Calculated properties

a-InGaZnO$_4$ model prepared by cooling at 270 K/ps, O atom (bonded to 2 Ga and 1 Zn; 3.47 Å from the defect) at an O vacancy (charge 0; the missing O was bonded to 2 In, 1 Ga and 1 Zn; nearest metals Ga at 1.6 Å, In at 1.9 Å, Zn at 2.0 Å, In at 2.3 Å and In at 3.6 Å) | r²SCAN (remark: such values missed their lab check; a learned potential made the glass) | ¹⁷O quadrupole coupling C_Q (eQV_zz/h): 5.29 MHz | quadrupolar asymmetry parameter η$_Q$: 0.17